DFT results

Al3BNP3 [Cm], (010) surface, 5.2 Å film
functional: PET-OMAD-S+D3(BJ) (machine-learned potential)
surface energy σ: 1.2 J/m^2

tetragonal Zn2PtTi5 [I4/mmm, tetragonal], (100)-oriented surface, 5.7 Å film
functional: PBEsol
surface energy σ: 2.0 J/m^2

tetragonal Ta3As [I-4, tetragonal], (100)-oriented surface, 12.9 Å film
functional: r2SCAN+SOC
remark: doubtful: it includes the strain energy of another functional's geometry
surface energy σ: 2.4 J/m^2

LaPtAs [P-6m2], (11-20) surface, 6.5 Å film
functional: N12
surface energy σ: 1.2 J/m^2

V2FePt6 [P-62m], (10-10) surface, 6.4 Å film
functional: SevenNet-0 (machine-learned potential)
remark: not the ground state
surface energy σ: 1.7 J/m^2

tetragonal WNb2Si2 [P4/mbm, tetragonal], (100)-oriented surface, 13.1 Å film
functional: LDA
remark: doubtful: it includes the strain energy of another functional's geometry
surface energy σ: 2.7 J/m^2

L12 Cu3Ag, (111)-oriented surface, 6.4 Å film
functional: PBEsol
surface energy σ: 1.4 J/m^2

orthorhombic TiB [Cmcm, orthorhombic], (100)-oriented surface, 8.1 Å film
functional: r²SCAN
surface energy σ: 3.4 J/m^2

tetragonal Sn6Pd4La [I-42m, tetragonal], (001)-oriented surface, 5.0 Å film
functional: PBEsol
surface energy σ: 0.8 J/m^2

rhombohedral Ag3Pt [R-3m, rhombohedral], (11-20)-oriented surface, 5.6 Å film
functional: HISS
remark: doubtful: it includes the strain energy of another functional's geometry
surface energy σ: 1.2 J/m^2

Ba2Ca2SbBiS [I4mm], (100) surface, 5.2 Å film
functional: r2SCAN+SOC
surface energy σ: 0.5 J/m^2

α-TeO2, (100)-oriented surface, 7.3 Å film
functional: r²SCAN
surface energy σ: 0.4 J/m^2

orthorhombic CdCaBaPAs [Cmc21, orthorhombic], (100)-oriented surface, 8.7 Å film
functional: LDA
remark: doubtful: it includes the strain energy of another functional's geometry
surface energy σ: 0.9 J/m^2

hexagonal Sn2In3RhSc3 [P-62m, hexagonal], (10-10)-oriented surface, 19.0 Å film
functional: rev-vdW-DF2
remark: doubtful: it includes the strain energy of another functional's geometry
surface energy σ: 0.8 J/m^2

hexagonal AgHf6Sb2 [P-62m, hexagonal], (10-10)-oriented surface, 13.3 Å film
functional: r²SCAN
surface energy σ: 1.7 J/m^2

BaAgSeF [P4/nmm], (100) surface, 6.5 Å film
functional: r2SCAN+SOC
remark: doubtful: it includes the strain energy of another functional's geometry
surface energy σ: 0.7 J/m^2

Ag4SnSb [P4/mmm], (110) surface, 5.2 Å film
functional: HSE06
remark: doubtful: it includes the strain energy of another functional's geometry
surface energy σ: 0.4 J/m^2

orthorhombic Ga5Cu2Ba [Immm, orthorhombic], (010)-oriented surface, 17.7 Å film
functional: HSE06
remark: doubtful: it includes the strain energy of another functional's geometry
surface energy σ: 0.9 J/m^2

InGa2B2P5 [R3m], (11-20) surface, 5.4 Å film
functional: PBEsol
remark: doubtful: the cells may differ in a second way, such as a distortion that only some of them made, so their differences needn't come from the stated change
surface energy σ: 0.5 J/m^2

hexagonal V3Se4 [P63/m, hexagonal], (0001)-oriented surface, 6.6 Å film
functional: r²SCAN
surface energy σ: 0.8 J/m^2

Ti2MoAl3 [Cmmm], (100) surface, 6.1 Å film
functional: r2SCAN+SOC
remark: doubtful: it includes the strain energy of another functional's geometry
surface energy σ: 1.8 J/m^2

monoclinic IrLaO4 [P21/c, monoclinic], (001)-oriented surface, 11.1 Å film
functional: BEEF-vdW
remark: doubtful: it includes the strain energy of another functional's geometry
surface energy σ: 0.9 J/m^2

orthorhombic NiZrHf2 [Pnma, orthorhombic], (100)-oriented surface, 8.8 Å film
functional: WC
remark: doubtful: it includes the strain energy of another functional's geometry
surface energy σ: 2.1 J/m^2

pyrite-type MgTe2 [Pa-3, cubic], (110)-oriented surface, 5.0 Å film
functional: r²SCAN
surface energy σ: 0.4 J/m^2